Computed values

Calculations on In3GaSe3S in P3m1 with DFT (LDA) yield a calculated widest DOS gap near the Fermi level E_F of 0.340 eV and a calculated gap between the highest occupied and lowest unoccupied levels of 0.340 eV.

Calculations on the (11-20) surface of NiCu2Al4 in R3m (4.1 Å film) with DFT-PBE yield a γ_surf of 1.2 J/m^2.

Calculations on Al6Co2Ni in P-31m with AM05 yield a density of electronic states g(E) within roughly 0.4 eV on either side of the Fermi level of 0.614 states/eV per atom, a spin polarisation near the Fermi level of -13.76 % and a maximum site-projected spin moment of 0.442 Bohr magnetons.

Calculations on Hf2SSe2Te in P3m1 with DFT (LDA) yield a density of electronic states g(E) within roughly 0.4 eV on either side of the Fermi level of 0.489 states/eV per atom.

With DFT-PBEsol, we obtain for TiIrO4 in P21/c an atomic volume of 11 Å³ per atom.

With DFT-PBE, we obtain for the (11-20) surface of In2AlAsSb2 in P3m1 (9.0 Å film) a valence band maximum below the vacuum level of 4.8 eV.

Calculations on a (11-20)-oriented Ga5PAs4 surface in R3m (film thickness 6.0 Å) with DFT-PBEsol yield a γ_surf of 0.8 J/m^2.

With PET-MAD-S 1.6 (machine-learned potential), we obtain for B_C (site 2 of 3) in Ti8C5 in R-3m (1-in-10 replacement) a substitution energy of 1.2 eV.